First-principles data

Within DD-r2SCANH, cubic K2SiH6 (space group Fm-3m) is found to have a computed VBM–CBM gap of 4.73 eV.
Within HSE, MgCdTe2 (space group R3m) is found to have a computed VBM–CBM gap of 2.22 eV.
Within HSE, LaInTe2 (space group I4_1md) is found to have a computed VBM–CBM gap of 0.47 eV.
Within HSE, Bi3ThO4F5 (space group P2_1/m) is found to have a computed VBM–CBM gap of 4.70 eV.
BiBr3 (space group Pnma) was studied in r2SCAN+rVV10, where its computed VBM–CBM gap equals 2.89 eV.
Within HSE, KCo2F6 (space group F-43m) is found to have a computed VBM–CBM gap of 2.21 eV.
Within vdW-DF3-opt2, LiDyS2 (space group P6_3mc) (remark: 4f levels left out) is found to have a computed VBM–CBM gap of 2.02 eV.
Within r2SCAN+rVV10, ThRuP (space group P63/mmc) is found to have a computed VBM–CBM gap of 0.00 eV.
Within HSE, IrTeBr (space group P3m1) is found to have a computed VBM–CBM gap of 1.80 eV.
ZnTe (space group P6422) was studied in GGA-PBE, where its computed VBM–CBM gap equals 0.28 eV. Measurements on ZnTe (phase not stated) find a band gap of 2.25 eV (direct, mainly room-temperature values).
Within HSE, α-Na3AlH6 is found to have a computed VBM–CBM gap of 4.00 eV.
Cs3KHgSe3 (space group P-62c) was studied in HSE, where its computed VBM–CBM gap equals 2.40 eV.
Cu2Ni3O5 (space group R-3m) was studied in r²SCAN, where its computed VBM–CBM gap equals 0.00 eV.
BaIn2Te4 (space group Cccm) was studied in HSE, where its computed VBM–CBM gap equals 1.66 eV.
Within HSE, Sr2Mn2BiAs3 (space group Imm2) is found to have a computed VBM–CBM gap of 0.30 eV.
Within HSEsol, TlAuSe2 (space group Pmmm) is found to have a computed VBM–CBM gap of 0.00 eV.